Computed values

Compound  Space group  System  Functional  Remark  H − H(P-6m2) [meV/atom]
orthorhombic WSe2  #31  at a pressure of 8 GPa  PET-OMAD-S (machine-learned potential)  doubtful: it includes the strain energy of another functional's geometry  45.14